DFT results

According to RPBE//rev-vdW-DF2, an adlayer of atomic Rh on Rh(211) (1.07 nm² cell) (remark: not checked against measurements) has a ΔEf per adsorbate at 0.9 nm^-2 vs. Rh(s), mean of 0.34 eV, a ΔEf per adsorbate at 5.6 nm^-2 vs. Rh(s), mean of 0.02 eV, a ΔEf per adsorbate at 11.2 nm^-2 vs. Rh(s), mean of 0.01 eV and a ΔEf per adsorbate at 16.9 nm^-2 vs. Rh(s), mean of 0.01 eV. According to r2SCAN+rVV10//rev-vdW-DF2, an adlayer of acac on Mo(321) (1.11 nm² cell, acac: acetylacetonate) (remark: not checked against measurements) has a coverage-dependent average formation energy per adsorbate, θ = 0.9 nm⁻², relative to CH4, H2O and H2 in the gas phase of 2.22 eV, a coverage-dependent average formation energy per adsorbate, θ = 1.8 nm⁻², relative to CH4, H2O and H2 in the gas phase of 2.18 eV, a coverage-dependent average formation energy per adsorbate, θ = 2.7 nm⁻², relative to CH4, H2O and H2 in the gas phase of 2.54 eV and a coverage-dependent average formation energy per adsorbate, θ = 3.6 nm⁻², relative to CH4, H2O and H2 in the gas phase of 2.87 eV. At the RPBE//rev-vdW-DF2 level, atomic I adlayer on Ir(111) (1.03 nm² of surface per periodic cell) shows a mean energy of formation per adsorbate from I2(g) at 1.0 per nm² of -1.37 eV, a mean energy of formation per adsorbate from I2(g) at 1.9 per nm² of -1.32 eV, a mean energy of formation per adsorbate from I2(g) at 2.9 per nm² of -1.28 eV, a mean energy of formation per adsorbate from I2(g) at 3.9 per nm² of -1.24 eV, a mean energy of formation per adsorbate from I2(g) at 4.8 per nm² of -1.13 eV and a mean energy of formation per adsorbate from I2(g) at 5.8 per nm² of -1.03 eV. According to rev-vdW-DF2, atomic Br adlayer on Si-terminated Mo3Si(110) (1.35 nm² of surface per periodic cell) (remark: not checked against measurements; the surface itself rearranges; at best metastable in rev-vdW-DF2) has a mean energy of formation per adsorbate from Br2(g) at 11.1 per nm² of -1.05 eV. At the optB88-vdW//rev-vdW-DF2 level, BH/Ru(10-15) (1.35 nm² of surface per periodic cell) (remark: the surface itself rearranges) shows an adlayer formation energy per adsorbate at 20.7/nm², with gaseous BH3 and H2 as reference states of -1.55 eV, an adlayer formation energy per adsorbate at 21.4/nm², with gaseous BH3 and H2 as reference states of -1.51 eV and an adlayer formation energy per adsorbate at 23.6/nm², with gaseous BH3 and H2 as reference states of -1.35 eV. At the optB88-vdW//rev-vdW-DF2 level, an adlayer of atomic C on Si-terminated C54-TiSi2(111) (1.36 nm² cell) (remark: not checked against measurements; the surface itself rearranges) shows an adlayer formation energy per adsorbate at 5.1/nm², with gaseous CH4 and H2 as reference states of 1.57 eV, an adlayer formation energy per adsorbate at 6.6/nm², with gaseous CH4 and H2 as reference states of 1.68 eV, an adlayer formation energy per adsorbate at 10.3/nm², with gaseous CH4 and H2 as reference states of 1.88 eV and an adlayer formation energy per adsorbate at 11.7/nm², with gaseous CH4 and H2 as reference states of 2.00 eV. At the rev-vdW-DF2 level, Cp-covered Ni/Si-terminated NiSi(111) (1.54 nm² of surface per periodic cell) (remark: not checked against measurements; the surface itself rearranges; lies above a mixture of thinner and denser layers in rev-vdW-DF2) shows an adlayer formation energy per adsorbate at 3.2/nm², with gaseous CH4 and H2 as reference states of 4.85 eV. At the optB88-vdW//rev-vdW-DF2 level, NH2 adlayer/MoSi2(10-11) (hexagonal phase, Si-terminated) (1.07 nm² of surface per periodic cell) (remark: not checked against measurements; the surface itself rearranges; may be far too high, as forms that rebuild the surface were set aside) shows an adlayer formation energy per adsorbate at 16.9/nm², with gaseous NH3 and H2 as reference states of -0.19 eV. At the RPBE//rev-vdW-DF2 level, CH3C overlayer on CoSi2(110) with both Co and Si exposed (1.21 nm² of surface per periodic cell) (remark: not checked against measurements) shows an adlayer formation energy per adsorbate at 0.8/nm², with gaseous CH4 and H2 as reference states of 2.20 eV, an adlayer formation energy per adsorbate at 3.3/nm², with gaseous CH4 and H2 as reference states of 2.44 eV, an adlayer formation energy per adsorbate at 4.9/nm², with gaseous CH4 and H2 as reference states of 2.52 eV and an adlayer formation energy per adsorbate at 6.6/nm², with gaseous CH4 and H2 as reference states of 2.60 eV. At the r2SCAN+rVV10//rev-vdW-DF2 level, atomic C adlayer on Si-terminated NiSi2(111) (1.15 nm² of surface per periodic cell) (remark: not checked against measurements; the surface itself rearranges; may be far too high, as forms that rebuild the surface were set aside) shows an adlayer formation energy per adsorbate at 7.8/nm², with gaseous CH4 and H2 as reference states of 2.66 eV. At the optB88-vdW//rev-vdW-DF2 level, the OH adlayer on the Si-terminated RhSi(011) surface (MnP-type structure, axes b < a < c) (1.58 nm² of surface per periodic cell) (remark: not checked against measurements) shows an adlayer formation energy per adsorbate at 0.6/nm², with gaseous H2O and H2 as reference states of -1.30 eV, an adlayer formation energy per adsorbate at 2.5/nm², with gaseous H2O and H2 as reference states of -1.32 eV and an adlayer formation energy per adsorbate at 5.1/nm², with gaseous H2O and H2 as reference states of -1.33 eV. At the optB88-vdW//rev-vdW-DF2 level, an adlayer of atomic Cl on Al/Ni-terminated NiAl(110) (0.94 nm² cell) (remark: not checked against measurements; lies above a mixture of thinner and denser layers in rev-vdW-DF2) shows a mean energy of formation per adsorbate from Cl2(g) at 3.2 per nm² of -1.96 eV, a mean energy of formation per adsorbate from Cl2(g) at 4.3 per nm² of -1.98 eV, a mean energy of formation per adsorbate from Cl2(g) at 5.3 per nm² of -2.01 eV and a mean energy of formation per adsorbate from Cl2(g) at 7.5 per nm² of -2.02 eV.